Ni₁₂Pt₃Zn (P4/mmm, tetragonal) by r2SCAN → PDOS(EF) of nickel 3d orbitals per eV per atom of Ni 1.12, PDOS(EF) of platinum 5d orbitals per eV per atom of Pt 0.51, PDOS(EF) of zinc 3d orbitals per eV per atom of Zn 0.011